Relaxed structures from a DFT study of C2H4 adsorbed on bare β-Si3N4(0001)

They can include metastable forms and reference structures, such as a clean host or a free molecule. Learned potentials proposed many of the starting structures, and made any amorphous part.

A slab (C2H22N60Si45), relaxed in r2SCAN+rVV10 with the first 60 atoms held:
129
Lattice="13.1581 0 0 -6.5791 11.3953 0 0 0 28" pbc="T T F"
H 10.907 0.976 5
H 6.859 1.361 5
H 1.971 1.461 5
H 4.328 4.775 5
H 0.28 5.159 5
H 8.55 5.26 5
H -2.251 8.573 5
H 6.859 8.957 5
H 1.971 9.058 5
H 4.546 1.866 5.36
H -0.657 2.727 5.36
H 9.268 3.005 5.359
H -2.033 5.664 5.36
H 5.922 6.525 5.36
H 2.689 6.803 5.359
H 4.546 9.463 5.36
H -0.657 10.323 5.36
H -3.89 10.602 5.359
N 8.772 0 6.197
Si 10.487 0.212 6.197
Si 7.731 1.379 6.197
Si 1.52 2.207 6.197
N -0.203 2.392 6.197
N 4.609 2.426 6.197
N 8.752 2.779 6.197
N 2.193 3.798 6.197
Si 3.908 4.011 6.197
Si 1.152 5.177 6.197
Si 8.099 6.006 6.197
N -1.97 6.225 6.197
N 6.376 6.191 6.197
N 2.173 6.577 6.197
N -4.386 7.597 6.197
Si -2.672 7.809 6.197
Si 7.731 8.975 6.197
Si 1.52 9.804 6.197
N -0.203 9.989 6.197
N 4.609 10.023 6.197
N -4.406 10.375 6.197
N 4.386 0 7.649
N 10.985 1.02 7.649
N 1.97 1.372 7.649
N 6.782 1.406 7.649
Si 5.059 1.591 7.649
Si -1.152 2.42 7.649
Si 9.251 3.586 7.649
N -2.193 3.799 7.649
N 4.406 4.818 7.649
N 0.203 5.205 7.649
N 8.549 5.171 7.649
Si -1.52 5.389 7.649
Si 5.427 6.218 7.649
Si 2.672 7.384 7.649
N 4.386 7.597 7.649
N -2.173 8.617 7.649
N 1.97 8.969 7.649
N 6.782 9.003 7.649
Si 5.059 9.188 7.649
Si -1.152 10.017 7.649
Si -3.908 11.183 7.649
Si 10.502 0.193 9.075
Si 7.749 1.402 9.07
Si 1.482 2.21 9.113
N -0.234 2.365 9.104
N 4.661 2.411 9.117
N 8.729 2.824 9.112
N 2.204 3.799 9.114
Si 3.926 3.983 9.08
Si 1.172 5.195 9.073
Si 8.062 5.997 9.075
N -1.922 6.217 9.117
N 6.343 6.163 9.119
N 2.162 6.619 9.109
N 8.774 7.589 9.127
Si -2.651 7.775 9.071
Si 7.75 8.983 9.057
Si 1.496 9.801 9.075
N -0.233 9.947 9.115
N 4.658 10.017 9.114
N -4.408 10.39 9.108
N 2.193 11.391 9.112
N 10.889 1.048 10.531
N 6.824 1.308 10.546
N 0.239 5.114 10.535
N 8.601 5.236 10.548
N 6.832 8.96 10.539
Si -3.9 11.265 10.533
N 1.999 1.423 10.558
Si 5.095 1.588 10.642
Si -1.139 2.418 10.649
Si 9.261 3.604 10.633
N 10.962 3.797 10.576
N 4.339 4.81 10.563
Si -1.479 5.354 10.63
Si 5.394 6.199 10.644
Si 2.662 7.391 10.643
N 4.388 7.601 10.599
N -2.266 8.63 10.555
N 2.029 9.036 10.551
Si 5.068 9.185 10.636
Si -1.158 9.996 10.633
N -2.192 11.385 10.61
Si 10.486 0.007 11.798
Si 7.967 1.468 11.791
Si 3.832 3.74 11.803
Si 1.398 5.187 11.78
Si 7.925 6.137 11.803
Si -2.673 7.546 11.788
Si 7.934 8.993 11.789
Si 1.347 9.964 11.793
N -0.244 2.325 12.02
N 4.679 2.396 12.046
N 8.75 2.839 12.041
N -1.931 6.161 12.046
N 6.349 6.246 12.041
N 2.162 6.583 12.018
N -0.239 9.973 12.042
N 4.677 10.016 12.043
N -4.443 10.428 12.01
Si 1.376 2.094 12.096
N 8.793 0.005 12.259
N 2.186 3.75 12.262
N -4.358 7.595 12.28
H -2.843 11.295 13.073
C -3.903 11.092 13.238
C 1.933 1.003 13.535
H 0.993 0.779 14.051
H -3.982 10.396 14.076
H 2.547 1.59 14.223
